First-principles data

With r2SCAN, for the best-conducting or the mean polarisation, we obtain for Cu5S2Cl3 [C2] a lowest plasmon energy ħω_p (highest-conductivity or averaged polarization) of 1.70 eV.

With r2SCAN, for the best-conducting or the mean polarisation, we obtain for K$_{8}$TaMo$_{7}$O$_{24}$ [P4/mmm] a lowest plasmon energy ħω_p (highest-conductivity or averaged polarization) of 2.03 eV.

With r2SCAN, for the best-conducting or the mean polarisation, we obtain for Cs6GaO3 [Immm] (wavelength: 555, thickness: 200) a lowest plasmon energy ħω_p (highest-conductivity or averaged polarization) of 1.71 eV.

Calculations on antifluorite Rh$_{2}$P (wavelength: 248, thickness: 10) with r2SCAN, for the best-conducting or the mean polarisation (remark: above a zero of ε1 at 1.85 eV that is too damped to count) yield a lowest plasmon energy ħω_p (highest-conductivity or averaged polarization) of 21.97 eV.

With r2SCAN, for the best-conducting or the mean polarisation, we obtain for MgAl$_{2}$Zr$_{6}$N$_{9}$ [R3m] a lowest plasmon energy ħω_p (highest-conductivity or averaged polarization) of 2.51 eV.

Calculations on MgScS$_{2}$ [Fd$\bar{3}$m] with r2SCAN, for the best-conducting or the mean polarisation yield a lowest plasmon energy ħω_p (highest-conductivity or averaged polarization) of 1.73 eV.

With r2SCAN+rVV10, for the best-conducting or the mean polarisation, we obtain for Ta3N4 [I-4m2] (remark: above a zero of ε1 at 1.28 eV that is too damped to count) a lowest plasmon energy ħω_p (highest-conductivity or averaged polarization) of 15.98 eV.

With r2SCAN+rVV10, for the best-conducting or the mean polarisation, we obtain for Tm3S4 [I4/mmm] a lowest plasmon energy ħω_p (highest-conductivity or averaged polarization) of 1.71 eV.

Calculations on AcTiO$_{3}$ [Pm$\bar{3}$m] with r2SCAN, for the best-conducting or the mean polarisation yield a lowest plasmon energy ħω_p (highest-conductivity or averaged polarization) of 2.01 eV.

Calculations on Zr$_{3}$N$_{2}$ [Pnma] with r2SCAN, for the best-conducting or the mean polarisation (remark: above a zero of ε1 at 0.65 eV that is too damped to count) yield a lowest plasmon energy ħω_p (highest-conductivity or averaged polarization) of 14.57 eV.

With r2SCAN+rVV10, for the best-conducting or the mean polarisation, we obtain for K$_{3}$C$_{4}$S [R$\bar{3}$m] a lowest plasmon energy ħω_p (highest-conductivity or averaged polarization) of 1.77 eV.

With r2SCAN+rVV10, for the best-conducting or the mean polarisation, we obtain for Li5Sn2Bi [P4/mmm] (remark: above a zero of ε1 at 2.86 eV that is too damped to count) a lowest plasmon energy ħω_p (highest-conductivity or averaged polarization) of 12.78 eV.